Calculated properties

Crystal, Symmetry, Case, Functional, Result
CoNi2Al3, P-3m1, "Sn substituting for Al (next to 2 Co and 6 Ni), 1 in 18", PBEsol, a-axis lattice constant 4.051 Å; unit-cell parameter c 4.977 Å; mean dopant–neighbour distance over the 8 closest atoms 2.553 Å; change in average atomic volume 1.754 %
ZrSnSSe3, P3m1, "Cl substituting for S, 1 in 4", PBE+D3(BJ), a-axis lattice constant 3.744 Å; unit-cell parameter c 11.99 Å; mean dopant–neighbour distance over the 3 closest atoms 2.698 Å; change in average atomic volume -0.136 %
Sc4COCl4, P2/m, -, PBE+D3(BJ), a-axis lattice constant 5.843 Å; b lattice parameter 3.369 Å; unit-cell parameter c 8.790 Å; density 3.356 g/cm³; nearest-neighbor distance averaged over all atoms 2.383 Å; β (conventional cell) 90.04 degrees
Ru4AsP, P4mm, "substitutional Ge on the As site (Ge_As), 1 in 4", r2SCAN, a-axis lattice constant 3.805 Å; unit-cell parameter c 5.871 Å; mean dopant–neighbour distance over the 9 closest atoms 2.596 Å; change in average atomic volume -0.109 %